Calculated properties

BEEF-vdW on rev-vdW-DF2 geometries predicts that an ordered monolayer of the alcohol C10H5F17O (R-OH → RO* + ½ H2, R = 1H,1H,2H,2H-perfluorodecyl) on bare Al(111) (2.42 molecules per nm², 1 per cell) (remark: not checked against measurements) has a bare-substrate work function of 4.27 eV.